First-principles data

Calculations on Al on Hf's site next to Ti on Hf's site in HfO2 (space group Pca21) (charge 0, spin 1/2, about C1 symmetry, nucleus: O with 1 Al at 2.01 Å, 2 Hf at 2.05 to 2.17 Å and 1 O at 2.26 Å, 2.26 Å from the atom with the most spin) with DFT-HSE06 (remark: a lower, rearranged state exists; the electron may be partly the host's own) yield an isotropic ¹⁷O hyperfine constant A_iso of -57.3 MHz, a ¹⁷O anisotropic HFCC A_aniso (A∥ = A_iso + 2A_aniso) of -38.1 MHz, a ¹⁷O quadrupole coupling constant of -2.61 MHz, a ηQ of 0.47, a net spin within the atom's Voronoi cell of 0.227 electrons and a l = 0 projected spin population in the atom's PAW sphere of 0.008 electrons.

Calculations on a defect pair of a Zn-on-Al substitution and a Ga-on-Al substitution in α-Al2O3 (space group R-3c) (charge 0, spin 1/2, about C1 symmetry, nucleus: O with 4 Al at 1.87 to 2.01 Å, 2.52 Å from the atom with the most spin) with DD-PBE0 on HSE06 geometries (remark: HSE06, which gave the structure, may spread the hole too far) yield an isotropic ¹⁷O hyperfine constant A_iso of -16.4 MHz, a ¹⁷O anisotropic HFCC A_aniso (A∥ = A_iso + 2A_aniso) of -17.7 MHz, a ¹⁷O quadrupole coupling constant of -1.11 MHz and a net spin within the atom's Voronoi cell of 0.099 electrons.